First-principles data

hybrid DFT (HSE06) predicts that the Al vacancy (V_Al) in chalcopyrite silver aluminum sulfide (space group I-42d) has a transition level above valence band (+1/-1) of 1.08 eV, a transition level below conduction band (+1/-1) of 2.07 eV, a transition level above valence band (-1/-3) of 1.91 eV and a transition level below conduction band (-1/-3) of 1.24 eV.